First-principles data

* KGaH2 [Cmcm], (001) surface, 18.0 Å film: r²SCAN distance between the film's outermost nuclei 16.22 Å, shortest distance between two atoms 1.622 Å
* (110) CsKPdH2 surface [I4mm], 9.0 Å film: HSE06 distance between the film's outermost nuclei 6.814 Å, shortest distance between two atoms 1.684 Å
* (100) BaHAt surface [P4/nmm], 7.1 Å film: HSE06 distance between the film's outermost nuclei 5.310 Å, shortest distance between two atoms 2.494 Å
* Rb2HOBr [P21/m], (010) surface, 4.4 Å film: HSE06 distance between the film's outermost nuclei 3.252 Å, shortest distance between two atoms 0.957 Å